Calculated properties

Formula, Case, Theory, Remark, Result
F₂ adsorbed on H-terminated Si(100)-(2×1) with one H per dimer atom, "coverage 0.85 per nm², reacted: split into 2 × F (on Si), 1 F-F bond opened", r²SCAN+rVV10, some Bader basins are ill defined, Σq_Bader over the original adsorbate atoms -1.77 e
ClF3 adsorbed on bare Mo(110), "coverage 0.89 per nm², reacted: split into Cl (on Mo) and 3 × F (on Mo), 3 Cl-F bonds opened", r²SCAN+rVV10, -, Σq_Bader over the original adsorbate atoms -2.89 e; work function shift upon adsorption -0.06 eV
SiH3(NEt2) adsorbed on bare Rh(111), "coverage 1.01 per nm², reacted: split into SiC4H10N (on Rh) and 3 × H (on Rh), 3 Si-H bonds opened", r²SCAN+rVV10, -, Σq_Bader over the original adsorbate atoms 0.63 e; work function shift upon adsorption -1.03 eV